Computed values

| formula | space group | functional | mh* (∥ b) [m_e] | effective mass of holes in the a direction [m_e] | hole effective mass mh* normal to the (001) plane [m_e] |
|---|---|---|---|---|---|
| CuCrP2S6 | P21/c | r²SCAN+rVV10 | 1.2 | 2.0 | 32 |